DFT results

r²SCAN ΔSCF on r²SCAN+rVV10 geometries predicts that a Cl atom (bonded to Hf, and to 3 Mo of the surface; one of 2 alike) of intact adsorbed HfCp2Cl2 on adsorbate-free Mo(110) (surface coverage 0.89 nm⁻²) (remark: not checked against measurements; at best metastable, as a reacted form is lower) has a core-level Cl 2p3/2 binding-energy shift (relative to Cl bonded to Hf in gaseous HfCp2Cl2, after adding the adsorbate-free surface's work function) of 0.33 eV, an initial-state part of the Cl 2p3/2 shift (relative to Cl bonded to Hf in gaseous HfCp2Cl2, after adding the adsorbate-free surface's work function) of 2.95 eV and a final-state (screening) part of the Cl 2p3/2 shift (relative to Cl bonded to Hf in gaseous HfCp2Cl2, after adding the adsorbate-free surface's work function) of -2.62 eV.

PBEsol ΔSCF on r²SCAN+rVV10 geometries gives a Cl atom (in Cl3Zr; bonded to Zr; one of 3 alike) of reacted ZrCl4 (split into Cl3Zr (on O) and Cl (on Si)) on SiO2 (amorphous, dried, strained and exposed Si, free OH: 1.4/nm²) (surface coverage 0.69 nm⁻²) (remark: not checked against measurements; one small patch, and a learned potential made the glass; the surface is metastable, as it has a lower form; other products may be lower) a core-level Cl 2p3/2 binding-energy shift (relative to Cl bonded to Zr in gaseous ZrCl4) of -0.80 eV.